Simulation summary

Formula	Space group	Case	Method	Result
Co7NiSiGe3	Pm, No. 6	Ir atom occupying a Co lattice site (site 5 of 7), 1 in 14	r²SCAN	density of states within about 0.4 eV of the Fermi level 0.642 states/eV per atom; spin polarisation near the Fermi level -36.35 %; net spin moment of the cell 11.38 μB; largest spin moment on one atom 1.285 μB
Sc2ZnAl3	R-3m	Nb substituting for Sc, 1 in 8	PBEsol	density of states within about 0.4 eV of the Fermi level 0.643 states/eV per atom
Ca4HfNb3N8	R-3m	neutral C interstitial, 32-atom cell	HISS	density of states within about 0.4 eV of the Fermi level 0.154 states/eV per atom
Sc5Si3	P6_3/mcm, No. 193	-	PBEsol+SOC	density of states within about 0.4 eV of the Fermi level 0.701 states/eV per atom
Ca2AgZn3Sn4	C222, No. 21	Bi atom occupying a Sn lattice site (site 3 of 3), 1 in 12	PBEsol	density of states within about 0.4 eV of the Fermi level 0.239 states/eV per atom
Ti3Cu4Al2	P-3m1, No. 164	-	BEEF-vdW	density of states within about 0.4 eV of the Fermi level 0.593 states/eV per atom; spin polarisation near the Fermi level 12.87 %; largest spin moment on one atom 0.610 μB
CaY3	P-6m2	Zr substituting for Y (next to 12 Y), 1 in 27	r²SCAN+D3(BJ)-ATM	density of states within about 0.4 eV of the Fermi level 1.552 states/eV per atom
rock-salt InP	Fm-3m	W substituting for In, 1 in 16	r²SCAN	density of states within about 0.4 eV of the Fermi level 0.341 states/eV per atom
BaCaMg	C2/m, No. 12	-	SG4	density of states within about 0.4 eV of the Fermi level 1.251 states/eV per atom
Hf2Cr3Al	R-3m, No. 166	-	rMS-RPBEl	density of states within about 0.4 eV of the Fermi level 1.066 states/eV per atom
GaVCGe	-	free-standing 2D crystal	WC	density of states within about 0.4 eV of the Fermi level 0.561 states/eV per atom
LuCr4Al8	I4/mmm, No. 139	-	mBEEF	density of states within about 0.4 eV of the Fermi level 0.540 states/eV per atom; spin polarisation near the Fermi level -12.12 %